Simulation summary

crystal	symmetry	method	result
HgC4N2H4Br2	Imma, No. 74	r2SCAN+rVV10	calculated minimum vertical gap between the valence and conduction bands 2.32 eV; calculated SOC-corrected band gap 2.13 eV
Sc3YC2S2	P3m1, No. 156	r²SCAN	Sc–C nearest-neighbor distance 2.36 Å; Y–C nearest-neighbor distance 2.45 Å; Sc–S nearest-neighbor distance 2.67 Å